Simulation summary

orthorhombic Ti3HfCN3 (space group Amm2, No. 38), +1.5% (100) biaxial strain by DFT (r2SCAN) -> calculated band-gap energy 0.0 eV
tetragonal ordered GaP0.75As0.25 (space group P-4m2, No. 115), lattice fixed to that of In4P3As by hybrid DFT (HSE06) -> calculated band-gap energy 0.2 eV [expt.: GaP0.75As0.25 (alloy, F-43m): band gap 2.12 eV (300 K, indirect, single-crystal epitaxial film, optical measurement)]
rhombohedral sodium yttrium oxide (NaYO2) (space group R-3m, No. 166) by PBE+U -> calculated band-gap energy 4.3 eV
FeBi2Se4, atomically thin sheet, in-plane strain: +1.5%, biaxial by DFT-PBE -> calculated band-gap energy 0.0 eV